TaMo (space group I4/mmm), Zr substituting for Ta (8-fold site), 1 in 16 / r²SCAN / electronic density of states near the Fermi level (within about 0.4 eV): 0.678 states/eV per atom